Calculated properties

Within r2SCAN meta-GGA, Hf<sub>7</sub>O<sub>13</sub>(CO<sub>3</sub>) in P2<sub>1</sub>, no. 4 is found to have a bulk modulus of 128 GPa. Within r2SCAN meta-GGA, MnGa<sub>3</sub>Nb<sub>11</sub>MoO<sub>36</sub> in P1, no. 1 is found to have a bulk modulus of 99 GPa.